Computed values

compound  case  theory  result
β-Bi₂Pd  2D form, 2 layers thick  PBE+D3(BJ)  mean distance to the nearest neighbour 2.965 Å; height between the outermost atoms 10.14 Å; mean spacing of the layers 6.501 Å
chalcopyrite silver aluminum selenide  (110) surface plane, thickness t = 10.4 Å  PBEsol  mean distance to the nearest neighbour 2.418 Å; distance between the film's outermost nuclei 9.487 Å; shortest distance between two atoms 2.304 Å